{"compound": "Co4AgAl5", "space_group": "P4/mmm", "method": "PBEsol", "elastic modulus C33 [GPa]": 189.4, "elastic modulus C44 [GPa]": 104.7, "ν_VRH": 0.283, "speed of sound (longitudinal, polycrystalline) [km s⁻¹]": 6.502, "aggregate shear-wave velocity V_S [km s⁻¹]": 3.578, "θ_D from the mean sound velocity [K]": 516.0}
{"compound": "Mg2Zn5CdSe8", "space_group": "P-42m", "system": "middle pair", "method": "MS0", "remark": "doubtful: it includes the strain energy of another functional's geometry", "pairwise interaction energy ΔE_int (positive = repulsive) [eV]": -0.107}
{"compound": "Sr2MgAg3Bi4", "space_group": "C222", "method": "mBEEF", "density of states N(E) averaged over approximately E_F ± 0.4 eV [states/eV per atom]": 0.152}
{"compound": "Ir2Rh3Co5", "space_group": "P3m1", "system": "substitutional Fe on the Co site (Fe_Co) (site 3 of 5), dopant: Fe, 20%", "method": "LDA (VWN)", "density of states N(E) averaged over approximately E_F ± 0.4 eV [states/eV per atom]": 1.376, "degree of spin polarisation around E_F [%]": -3.86, "total magnetic moment per cell [μB]": 8.68, "maximum spin magnetic moment on a single atom [μB]": 2.341}
{"compound": "CaNiGa2(0 0 1) surface", "space_group": "Cmcm", "system": "10.3 Å slab", "method": "optPBE-vdW", "remark": "doubtful: it includes the strain energy of another functional's geometry", "surface energy σ [J/m2]": 1.16}
{"compound": "MnP-type IrSi", "space_group": "Pnma", "system": "(110) surface, 7.0 Å film", "method": "r2SCAN", "surface energy σ [J/m2]": 2.22}
{"compound": "Rb2MoWBr12", "space_group": "R-3m", "method": "PBEsol", "V/N [Å³ per atom]": 31.8}
{"compound": "Mo2V2S5Te3", "space_group": "Cm", "system": "substitutional Sb on the Te site (Sb_Te) (site 3 of 3), 1/6 substitution", "method": "r2SCAN+D3(BJ)-ATM", "energy of substitution [eV]": 0.56}
{"compound": "LaNiSiN(1 0 0) surface", "space_group": "P4/nmm", "system": "5.7 Å slab", "method": "r2SCAN", "vacuum work function [eV]": 2.97}
{"compound": "Ca2GeS4", "space_group": "Fddd", "method": "MACE-MPA-0 (machine-learned potential)", "ΔH_f [eV atom⁻¹]": -1.36}
{"compound": "Fe3Ni8", "space_group": "C2/m", "method": "r2SCAN", "V/N [Å³ per atom]": 10.9}
{"compound": "CrCo2Ge Heusler alloy", "system": "neutral Cr monovacancy (V_Cr), 32-atom simulation cell", "method": "r2SCAN", "mean radial displacement of the defect's first coordination shell (positive outward) [Å]": 0.030, "max. displacement of host atoms [Å]": 0.039}
{"compound": "CdHgSeTe(0 1 0) surface", "space_group": "Pmc21", "system": "7.7 Å slab", "method": "PBEsol", "surface energy σ [J/m2]": 0.22}
{"compound": "TaTi5C4Si2", "space_group": "P-3m1", "system": "V substituting for Ti (site 1 of 3), 1 in 20", "method": "r2SCAN", "lattice parameter along the a axis [Å]": 3.075, "length of lattice vector c [Å]": 17.71, "average bond length at the dopant site (3 nearest neighbors) [Å]": 2.028, "change in average atomic volume [%]": -0.646}
{"compound": "YbAl3B4O12", "space_group": "R32", "system": "neutral B monovacancy (V_B) (site 1 of 2), 40-atom cell, chemical potentials of the pure elements", "method": "PET-OMat-S (machine-learned potential)", "formation energy E_f [eV]": 10.83}
{"compound": "FeCoPdNi", "space_group": "P4mm", "system": "Zn substituting for Fe, 1 in 8", "method": "GAM", "density of states N(E) averaged over approximately E_F ± 0.4 eV [states/eV per atom]": 1.100, "degree of spin polarisation around E_F [%]": -73.91, "total magnetic moment per cell [μB]": 44.57, "maximum spin magnetic moment on a single atom [μB]": 3.044}
{"compound": "AlIn3Se10", "space_group": "P1", "method": "HSE06+D3", "V/N [Å³ per atom]": 28.1}
{"compound": "Ni6In2C", "space_group": "Fm-3m", "method": "r2SCAN", "lattice parameter along the a axis [Å]": 7.519}
{"compound": "SrHOI", "space_group": "P63mc", "system": "substitutional Te on the I site (Te_I), 1/8 substitution", "method": "WC", "remark": "doubtful: the moment doesn't fit the electron count, so bands are partly filled on this k-mesh", "calculated largest E_g near the Fermi energy [eV]": 2.580, "calculated HOMO-LUMO gap [eV]": 0.000}
{"compound": "TiTa4NbC6", "space_group": "P3m1", "method": "LDA", "density of states N(E) averaged over approximately E_F ± 0.4 eV [states/eV per atom]": 0.327}
{"compound": "AlB2-type tantalum diboride", "system": "substitutional Se on the B site (Se_B), 1/16 substitution", "method": "HSE06", "density of states N(E) averaged over approximately E_F ± 0.4 eV [states/eV per atom]": 0.301}
{"compound": "Sr3PdP4", "space_group": "Immm", "system": "Na substituting for Sr (8-fold site), 1 in 12", "method": "r2SCAN", "energy of substitution [eV]": 1.95}
{"compound": "InGaWO6", "space_group": "P-421m", "method": "r2SCAN", "V/N [Å³ per atom]": 11.3}
{"compound": "Pt4S5Te3", "space_group": "Pm", "system": "neutral S interstitial (S_i), 24-atom cell, chemical potentials of the pure elements", "method": "PET-OMat-S (machine-learned potential)", "remark": "doubtful: it includes the strain energy of another functional's geometry", "formation energy E_f [eV]": 1.55}